amorphous HfO2 film on amorphous SiO2, Si atom (bonded to 4 O at 1.57 to 1.64 Å; bonded to the added O; 0.3 Å into the amorphous SiO2 from the interface) at interstitial O (charge -2; 1.1 Å into the amorphous HfO2 from the interface) in a stack
functional: DFT-HSE06
remark: one small model of the interface
IAO partial charge on Si in the ground state: 1.73 e

Si4O5N2/Si(001), Si atom (bonded to 2 O at 1.64 to 1.69 Å and 2 N at 1.69 to 1.77 Å; bonded to the added N; 1.7 Å into the amorphous Si4O5N2 from the interface) at an O vacancy with added NH (charge 0; 0.2 Å into the amorphous Si4O5N2 from the interface) in a stack
functional: DFT-HSE06
remark: one small model of the interface
IAO partial charge on Si in the ground state: 1.68 e

SiO2 on Si3N4, Si atom (bonded to 1 O at 1.79 Å and 4 N at 1.79 to 2.00 Å; bonded to the added O; 3.2 Å into the amorphous Si3N4 from the interface) at interstitial O (charge -2; 2.6 Å into the amorphous Si3N4 from the interface) in a stack
functional: DFT-HSE06
remark: one small model of the interface
IAO partial charge on Si in the ground state: 1.49 e

4H-SiC(11-20) with an overlayer of SiO2, Si atom (bonded to 2 O at 1.74 to 1.96 Å, 2 C at 1.93 to 1.99 Å and 1 Si at 2.38 Å; 1.7 Å from the defect's centre; 0.5 Å into the 4H-SiC from the interface) at a C vacancy (charge 0; 0.8 Å into the 4H-SiC from the interface) in a stack
functional: DFT-HSE06
remark: one small model of the interface; atoms move off their sites
IAO partial charge on Si in the ground state: 1.02 e

SiO2/Si0.75Ge0.25(110) strained to Si, Si atom (bonded to 4 O at 1.57 to 1.74 Å; 2.3 Å from the defect's centre; 2.3 Å into the amorphous SiO2 from the interface) at interstitial H (charge +1; 1.2 Å into the amorphous SiO2 from the interface) in a stack
functional: DFT-HSE06
remark: one small model of the interface
IAO partial charge on Si in the ground state: 1.84 e

SiO2 on Si(110), Si atom (bonded to 1 H at 1.48 Å, 1 O at 1.76 Å and 2 Si at 2.33 to 2.34 Å; bonded to the added H; 0.9 Å into the Si from the interface) at interstitial H (charge +1; 0.1 Å into the amorphous SiO2 from the interface) in a stack
functional: DFT-HSE06
remark: one small model of the interface; atoms move off their sites
IAO partial charge on Si in the ground state: 0.50 e

orthorhombic Hf0.5Zr0.5O2(100) film on an amorphous SiO2 substrate, Si atom (bonded to 3 O at 1.60 to 1.63 Å and 1 Si at 2.38 Å; 1.4 Å from the defect's centre; 4.9 Å into the amorphous SiO2 from the interface) at an O vacancy (charge 0; 5.7 Å into the amorphous SiO2 from the interface) in a stack
functional: DFT-HSE06
remark: one small model of the interface; the alloy is an ordered stand-in
IAO partial charge on Si in the ground state: 1.38 e

HfO2/SiO2 bilayer on (001) silicon, Si atom (bonded to 3 O at 1.60 to 1.80 Å and 1 Hf at 3.02 Å; 1.2 Å from the defect's centre; 0.3 Å into the amorphous HfO2 from the SiO2/HfO2 interface nearest the channel's upper face) at an O vacancy (charge 0; 0.1 Å into the amorphous SiO2 from the SiO2/HfO2 interface nearest the channel's upper face) in a stack
functional: DFT-HSE06
remark: one small model of the interface
IAO partial charge on Si in the ground state: 1.08 e